When MoTi3C2Si2 in Pmm2, #25 is calculated with SevenNet-l3i5 (machine-learned potential), the volume is 13 Å³/atom.

We ran PET-MAD-S 1.6 (machine-learned potential) on Al7P5Sb2 in R3m, #160 and found that its volume is 23 Å³/atom.